Calculated properties

Crystal & Space group & Case & Theory & Result & measured \\
\hline
Ir$_{2}$HgZnIn$_{4}$ & P4$_{2}$/m & temperature: 300 & Boltzmann equation in r²SCAN & Tr(κ$_{L}$)/3 at 300 K from DFT (r2SCAN) and the Boltzmann transport equation 2.08 W/mK; 300 K lattice thermal conductivity (LTC) in the lowest-κ direction from r2SCAN Boltzmann transport calculations 1.92 W/mK; lattice thermal conductivity anisotropy ratio κ$_{max}$/κ$_{min}$ at 300 K (BTE, r2SCAN) 1.12; mean relative phonon linewidth at 300 K (BTE, r2SCAN) 1.65 %; off-diagonal share of the lattice thermal conductivity at 300 K from r2SCAN Boltzmann transport 8.40 % & - \\
CsInSb$_{4}$ & Pnma & temperature: 300 & Boltzmann equation in r²SCAN+rVV10 & Tr(κ$_{L}$)/3 at 300 K from DFT (r2SCAN) and the Boltzmann transport equation 1.35 W/mK; 300 K lattice thermal conductivity (LTC) in the lowest-κ direction from r2SCAN Boltzmann transport calculations 0.57 W/mK; lattice thermal conductivity anisotropy ratio κ$_{max}$/κ$_{min}$ at 300 K (BTE, r2SCAN) 4.89; mean relative phonon linewidth at 300 K (BTE, r2SCAN) 1.10 %; off-diagonal share of the lattice thermal conductivity at 300 K from r2SCAN Boltzmann transport 6.00 % & - \\
Al$_{2}$BiSb & R3m & temperature: 300 & Boltzmann equation in r²SCAN+rVV10 & Tr(κ$_{L}$)/3 at 300 K from DFT (r2SCAN) and the Boltzmann transport equation 24.05 W/mK; 300 K lattice thermal conductivity (LTC) in the lowest-κ direction from r2SCAN Boltzmann transport calculations 18.39 W/mK; lattice thermal conductivity anisotropy ratio κ$_{max}$/κ$_{min}$ at 300 K (BTE, r2SCAN) 1.46; mean relative phonon linewidth at 300 K (dispersion-corrected r2SCAN) 0.3 %; off-diagonal share of the lattice thermal conductivity at 300 K from r2SCAN Boltzmann transport 0.16 % & - \\
Cs$_{2}$ZnAlAs$_{2}$I & I$\bar{4}$m2 & temperature: 300 & Boltzmann equation in r²SCAN & Tr(κ$_{L}$)/3 at 300 K from DFT (r2SCAN) and the Boltzmann transport equation 1.50 W/mK; 300 K lattice thermal conductivity (LTC) in the lowest-κ direction from r2SCAN Boltzmann transport calculations 0.67 W/mK; lattice thermal conductivity anisotropy ratio κ$_{max}$/κ$_{min}$ at 300 K (BTE, r2SCAN) 2.88; mode-averaged phonon linewidth normalized by frequency at 300 K with the r2SCAN meta-GGA 2.2 %; off-diagonal share of the lattice thermal conductivity at 300 K from r2SCAN Boltzmann transport 6.22 % & - \\
BeCl$_{2}$ & P$\bar{4}$m2 & temperature: 300 & Boltzmann equation in r²SCAN+rVV10 & Tr(κ$_{L}$)/3 at 300 K from DFT (r2SCAN) and the Boltzmann transport equation 19.16 W/mK; 300 K lattice thermal conductivity (LTC) in the lowest-κ direction from r2SCAN Boltzmann transport calculations 1.34 W/mK; maximum-to-minimum directional phonon thermal conductivity ratio at 300 K from vdW-corrected r²SCAN 20.9; mean relative phonon linewidth at 300 K (dispersion-corrected r2SCAN) 1.1 %; off-diagonal share of the lattice thermal conductivity at 300 K from r2SCAN Boltzmann transport 1.00 % & - \\
MgO & Fm$\bar{3}$m & temperature: 300 & Boltzmann equation in r²SCAN & Tr(κ$_{L}$)/3 at 300 K from DFT (r2SCAN) and the Boltzmann transport equation 58.16 W/mK; lowest directional κ$_{L}$ at 300 K (r2SCAN) 58.2 W/mK; lattice thermal conductivity anisotropy ratio κ$_{max}$/κ$_{min}$ at 300 K (BTE, r2SCAN) 1.00; mean relative phonon linewidth at 300 K (BTE, r2SCAN) 0.72 %; off-diagonal share of the lattice thermal conductivity at 300 K from r2SCAN Boltzmann transport 0.40 % & thermal conductivity 38 W/(m K) (ceramic, 298 K) \\
NaAlSn$_{5}$ & P1 & temperature: 300 & Boltzmann equation in r²SCAN+rVV10 & Tr(κ$_{L}$)/3 at 300 K from DFT (r2SCAN) and the Boltzmann transport equation 1.18 W/mK; 300 K lattice thermal conductivity (LTC) in the lowest-κ direction from r2SCAN Boltzmann transport calculations 0.94 W/mK; lattice thermal conductivity anisotropy ratio κ$_{max}$/κ$_{min}$ at 300 K (BTE, r2SCAN) 1.47; mean relative phonon linewidth at 300 K (BTE, r2SCAN) 5.24 %; off-diagonal share of the lattice thermal conductivity at 300 K from r2SCAN Boltzmann transport 7.80 % & - \\
RaTe$_{3}$ & P$\bar{4}$2$_{1}$m & temperature: 300 & Boltzmann equation in r²SCAN+rVV10 & Tr(κ$_{L}$)/3 at 300 K from DFT (r2SCAN) and the Boltzmann transport equation 0.81 W/mK; 300 K lattice thermal conductivity (LTC) in the lowest-κ direction from r2SCAN Boltzmann transport calculations 0.78 W/mK; lattice thermal conductivity anisotropy ratio κ$_{max}$/κ$_{min}$ at 300 K (BTE, r2SCAN) 1.15; mean relative phonon linewidth at 300 K (BTE, r2SCAN) 2.80 %; off-diagonal share of the lattice thermal conductivity at 300 K from r2SCAN Boltzmann transport 7.98 % & - \\
Au$_{2}$SbAsTe$_{2}$ & P2$_{1}$/c & temperature: 300 & Boltzmann equation in r²SCAN+rVV10 & Tr(κ$_{L}$)/3 at 300 K from DFT (r2SCAN) and the Boltzmann transport equation 2.42 W/mK; 300 K lattice thermal conductivity (LTC) in the lowest-κ direction from r2SCAN Boltzmann transport calculations 1.42 W/mK; lattice thermal conductivity anisotropy ratio κ$_{max}$/κ$_{min}$ at 300 K (BTE, r2SCAN) 2.35; mean relative phonon linewidth at 300 K (BTE, r2SCAN) 1.10 %; off-diagonal share of the lattice thermal conductivity at 300 K from r2SCAN Boltzmann transport 3.64 % & - \\
MgPo & R-3m & temperature: 300 & Boltzmann equation in r²SCAN+rVV10 & Tr(κ$_{L}$)/3 at 300 K from DFT (r2SCAN) and the Boltzmann transport equation 1.67 W/mK; 300 K lattice thermal conductivity (LTC) in the lowest-κ direction from r2SCAN Boltzmann transport calculations 1.57 W/mK; lattice thermal conductivity anisotropy ratio κ$_{max}$/κ$_{min}$ at 300 K (BTE, r2SCAN) 1.18; mean relative phonon linewidth at 300 K (BTE, r2SCAN) 7.49 %; off-diagonal share of the lattice thermal conductivity at 300 K from r2SCAN Boltzmann transport 10.38 % & - \\
Cs8In27Sb19 & R3 & temperature: 300 & Boltzmann equation in r²SCAN+rVV10 & Tr(κ$_{L}$)/3 at 300 K from DFT (r2SCAN) and the Boltzmann transport equation 0.68 W/mK; 300 K lattice thermal conductivity (LTC) in the lowest-κ direction from r2SCAN Boltzmann transport calculations 0.68 W/mK; lattice thermal conductivity anisotropy ratio κ$_{max}$/κ$_{min}$ at 300 K (BTE, r2SCAN) 1.04; mean relative phonon linewidth at 300 K (dispersion-corrected r2SCAN) 1.7 %; off-diagonal share of the phonon thermal conductivity at 300 K (r2SCAN including dispersion interactions) 20 % & - \\
AlSnAsO$_{6}$ & P312 & temperature: 300 & Boltzmann equation in r²SCAN & Tr(κ$_{L}$)/3 at 300 K from DFT (r2SCAN) and the Boltzmann transport equation 29.61 W/mK; lowest directional κ$_{L}$ at 300 K (r2SCAN) 28.7 W/mK; lattice thermal conductivity anisotropy ratio κ$_{max}$/κ$_{min}$ at 300 K (BTE, r2SCAN) 1.10; mean relative phonon linewidth at 300 K (BTE, r2SCAN) 0.65 %; off-diagonal share of the lattice thermal conductivity at 300 K from r2SCAN Boltzmann transport 0.73 % & - \\